bare W(110) surface, surface W atom (bonded to 10 W, and to C and W of the adsorbate; level with the adsorbate-free surface's top heavy atom) beside the adsorbed product of the step W(CO)5* → W(CO)4* + CO* (earlier: W(CO)6 dissociates at its bond to CO), coverage 0.88 per nm² / r2SCAN on r2SCAN+rVV10 geometries (remark: the product may have lower forms) / Bader charge of W (ground state): 0.21 e / Bader charge of W (with the core hole, counting its charge): -0.41 e